Computed values

Ca₂Pd₂CoNiP₄ in C222; PET-OMat-S (machine-learned potential); S-wave velocity of the polycrystalline material: 3.098 km/s; θD from the mean sound velocity: 411.3 K
MnCoAl in P4/nmm; PBEsol; S-wave velocity of the polycrystalline material: 4.189 km/s; θD from the mean sound velocity: 618.2 K
KNa₂Au₃SbP in R3m; PET-OMAD-S (machine-learned potential); S-wave velocity of the polycrystalline material: 1.333 km/s; θD from the mean sound velocity: 153.7 K
KCd₂InSe₄ in I4̄2m; HSE06 (remark: doubtful: it relaxed to a cell whose proportions differ from the given one's by over 8%); S-wave velocity of the polycrystalline material: 1.368 km/s; θD from the mean sound velocity: 145.4 K
BaY₂O₃ in C2/m; PBEsol; S-wave velocity of the polycrystalline material: 3.441 km/s; θD from the mean sound velocity: 456.3 K
Cs4Au2SbAs in Amm2; PBEsol; S-wave velocity of the polycrystalline material: 0.949 km/s; θD from the mean sound velocity: 94.67 K
Mg₂Zn₂Se₃Te in Cm; PBEsol; S-wave velocity of the polycrystalline material: 2.020 km/s; θD from the mean sound velocity: 228.8 K
HgZn₂Te₃ in Imm2; LDA; S-wave velocity of the polycrystalline material: 1.799 km/s; θD from the mean sound velocity: 194.4 K
SnSi₃GeO₉ in C2; MACE-MPA-0 (machine-learned potential); S-wave velocity of the polycrystalline material: 2.912 km/s; θD from the mean sound velocity: 423.5 K
SnPb5Te6 in P-31m; PET-OMat-S (machine-learned potential); S-wave velocity of the polycrystalline material: 1.527 km/s; θD from the mean sound velocity: 154.2 K
Mg₂Hg₂RhNi in C2; PET-OMat-S (machine-learned potential); S-wave velocity of the polycrystalline material: 2.130 km/s; θD from the mean sound velocity: 260.5 K
MgCdZn2SeS3 in Cm; CAM-B3LYP; S-wave velocity of the polycrystalline material: 2.633 km/s; θD from the mean sound velocity: 309.5 K
Al₂STeSe in Cc; MACE-MPA-0 (machine-learned potential); S-wave velocity of the polycrystalline material: 2.339 km/s; θD from the mean sound velocity: 256.0 K
HfTi3Se8 in P1; PBEsol; S-wave velocity of the polycrystalline material: 2.196 km/s; θD from the mean sound velocity: 265.6 K
KNa2CdH5 in Immm; PBEsol; S-wave velocity of the polycrystalline material: 2.465 km/s; θD from the mean sound velocity: 335.4 K
Ga2Al3P2Sb3 in R3m; PBEsol; S-wave velocity of the polycrystalline material: 2.877 km/s; θD from the mean sound velocity: 324.8 K
aluminum niobate in F4̄3m; PBEsol; S-wave velocity of the polycrystalline material: 3.089 km/s; θD from the mean sound velocity: 362.6 K
Ga₆N₂P₂SbAs in P1; PBEsol; S-wave velocity of the polycrystalline material: 3.091 km/s; θD from the mean sound velocity: 388.8 K
SrCa₃Au₂Sb₂ in P4̄m2; PBEsol; S-wave velocity of the polycrystalline material: 2.030 km/s; θD from the mean sound velocity: 225.9 K
Ta2SiGe in P2/m; PBEsol; S-wave velocity of the polycrystalline material: 2.588 km/s; θD from the mean sound velocity: 342.5 K
Hf₄Ir₄Bi₃Sb in P4̄3m; PBEsol; S-wave velocity of the polycrystalline material: 2.089 km/s; θD from the mean sound velocity: 250.9 K
SrRhF₆ in R3̄; PBEsol; S-wave velocity of the polycrystalline material: 1.492 km/s; θD from the mean sound velocity: 186.4 K
BaCa₃SbTe₂Cl in Immm; PBEsol; S-wave velocity of the polycrystalline material: 2.173 km/s; θD from the mean sound velocity: 223.7 K
Zr₃TiAg₄In₄ in P4̄3m; PET-MAD-S 1.6 (machine-learned potential); S-wave velocity of the polycrystalline material: 1.921 km/s; θD from the mean sound velocity: 228.3 K
Pb₅S₂Te₃ in C2/m; PBEsol (remark: doubtful: it relaxed to a cell whose proportions differ from the given one's by over 8%); S-wave velocity of the polycrystalline material: 1.865 km/s; θD from the mean sound velocity: 198.4 K
Ru₂PtNi in Cmmm; HSE03; S-wave velocity of the polycrystalline material: 3.235 km/s; θD from the mean sound velocity: 454.6 K
La₂AgSi in Pmmm; HSE06; S-wave velocity of the polycrystalline material: 1.806 km/s; θD from the mean sound velocity: 202.1 K
CsK₂Br₃ in I4/mmm; PBEsol; S-wave velocity of the polycrystalline material: 1.462 km/s; θD from the mean sound velocity: 142.4 K
AlCo₃Ge₂ in P6/mmm; PBEsol; S-wave velocity of the polycrystalline material: 3.630 km/s; θD from the mean sound velocity: 506.6 K
LaSc₃S₄ in Pm3̄m; SevenNet-0 (machine-learned potential); S-wave velocity of the polycrystalline material: 2.718 km/s; θD from the mean sound velocity: 334.7 K
Ta3W5N8 in C2/m; PBEsol; S-wave velocity of the polycrystalline material: 3.538 km/s; θD from the mean sound velocity: 541.9 K
Au3TaSe2Te2 in Cmm2; PBEsol; S-wave velocity of the polycrystalline material: 1.430 km/s; θD from the mean sound velocity: 155.3 K